| crystal | symmetry | theory | lowest Γ-point phonon frequency excluding acoustic modes (imaginary reported as negative) [1/cm] |
|---|---|---|---|
| In5AlP6 | Pm | PET-MAD-S 1.6 (machine-learned potential) | 50.44 |
| TaRu7 | Fm-3m | SevenNet-0 (machine-learned potential) | -72.83 |